Calculated properties

O on N's site with added H near the interface of pseudomorphic Al0.25Ga0.75N on GaN(0001), 3.4 Å into the Al0.25Ga0.75N from interface 1, the Ga face, (0001), of GaN against Al0.25Ga0.75N; DFT-r2SCAN (remark: one site in one model; its depth differs with its charge; not checked against measurements); binding energy (positive if bound) relative to interstitial H 5.0 Å into the Al0.25Ga0.75N (Fermi level at the VBM of GaN): -0.19 eV; binding energy (positive if bound) relative to interstitial H 5.0 Å into the Al0.25Ga0.75N (Fermi level at mid-gap of GaN): -0.19 eV